DFT results

We ran HSE06+D3(BJ) on an O vacancy near the a-HfO2/monolayer-WSe2 interface (interface 1, depth 5.2 Å into a-HfO2, 4 hafnium neighbors) (remark: one site in one model; a nearby site is lower; a lower state of another sort isn't counted; a lower structure may be missing; this method missed its lab check) and found that its trap level E_t(+2/0) measured from E_V of the WSe2 monolayer is 1.24 eV, its E_CBM(monolayer WSe2) − ε(+2/0) is 0.50 eV, its (+2/0) charge transition level above the a-HfO2 VBM is 3.59 eV and its E_C − E_t (+2/0, a-HfO2) is 1.97 eV.